At the r²SCAN level, As on Te's site next to interstitial H in zinc-blende CdTe (F-43m) (charge 0, C3v symmetry, local vibrational mode: the 2nd highest of 3, a bend or wag of H across its bond to As, 2-fold degenerate) shows a wave number within the harmonic approximation of 426 cm⁻¹, an ω_harm (64-site cell, 1 k-point) of 441 cm⁻¹ and a harmonic LVM frequency ω after D-for-H substitution at the defect of 307 cm⁻¹.
At the r²SCAN level, an In atom (bonded to 5 O; to 6 O without the defect; 3.61 Å from the defect) at an O vacancy holding one H (charge -1; as H on metal; the missing O was bonded to 1 In and 3 Zn; nearest metals Zn at 1.5 Å, Zn at 2.0 Å, Zn at 2.1 Å, In at 2.1 Å and In at 3.5 Å) in non-crystalline In-Zn oxide of metal composition In:Zn = 1:3 (remark: such values missed their lab check, which had only other elements; a learned potential made the glass; it may ionize in a larger cell; metals trap two of the electrons, and in HSE06 such forms are almost never as stable as charge +1) shows a C_Q(¹¹⁵In) of 285 MHz and a η (EFG) of 0.41.
According to PBEsol on r²SCAN+rVV10 geometries, a Pca2_1 HfO2 (010) slab in vacuum (6 cation layers) (top and bottom surfaces each with 1 NH replacing oxygen per 26 Å² cell, polar direction c) (remark: not checked against measurements) has a surface formation energy (mean of both faces, relative to the crystal and free NH3 and H2O at 0 K) of 2.62 J/m², an E_rel w.r.t. bulk monoclinic P21/c, NH3(g) and H2O(g) at 0 K of 777.0 meV per cation, a bulk energy of the parent phase with respect to monoclinic P21/c bulk of 60.0 meV per cation and a ΔE_rxn of the bare slab with NH3, evolving H2O, per O exchanged for NH (negative if exothermic) of 1.155 eV.
At the HSE06 (relaxed in HSE06) level, O_i in a-In-Ga-Zn-O (In:Ga:Zn = 1:3:2) (at a site where it rests at charge 0 as a peroxide ion, with O bonded to Zn at 1.98 Å, Zn at 2.07 Å, and O bonded to Ga at 1.85 Å, Ga at 2.13 Å, Fermi level at the conduction band minimum, against ½O2) (remark: a learned potential made the glass; not checked against measurements, and a related check on crystals missed; one site in one model) shows a formation energy in charge state 0 of 0.98 eV.
At the r²SCAN level, wurtzite GaN with Gd on 16.7% of the cation sites (stress-free, one quasi-random Ga40Gd8N48 cell) (remark: not checked against measurements) shows a basal-plane static dielectric constant at fixed strain of 10.92 and a κ33 (static, fixed strain) of 12.75.
At the scalar-relativistic LDA level, the N + Br system (two neutral atoms in free space) (lowest-lying state found, central collision (b = 0), energy in the centre-of-mass frame) (remark: not checked against measurements) shows a distance of closest approach r0 at E = 1 eV of 1.344 Å, a distance of closest approach r0 at E = 3 eV of 1.294 Å, a distance of closest approach r0 at E = 10 eV of 1.183 Å, a distance of closest approach r0 at E = 30 eV of 1.029 Å, a distance of closest approach r0 at E = 100 eV of 0.819 Å and a distance of closest approach r0 at E = 300 eV of 0.601 Å.
At the PBE0-D3(BJ)//ωB97X-D3(BJ) level, the gas-phase reaction Rh(CH2CHCH2)(CO)2 + HI → RhI(CO)2 + CH3CHCH2 (remark: the same calculation in ωB97M-V missed its lab check on activation energies) shows an enthalpy of the singlet transition state for step 1 of 2 relative to the separated reactants at 298 K of 7.4 kJ/mol.
According to HSE06 ΔSCF on r²SCAN+rVV10 geometries, a Si atom (in C4H12NSi; bonded to N and 2 C, and to O of the surface) of the adsorbed product of the step O-H* + SiMe2(NMe2)2 → O-SiMe2(NMe2)* + HNMe2 on amorphous SiO2 surface at a coverage of 4.1 OH per nm² (surface coverage 0.69 nm⁻²) (remark: not checked against measurements; one small patch, and a learned potential made the glass; the surface is metastable, as it has a lower form; the product may have lower forms) has a silicon 2p3/2 binding energy minus that of silicon bonded to 2 nitrogen and 2 carbon atoms in gaseous SiMe2(NMe2)2 of 1.21 eV.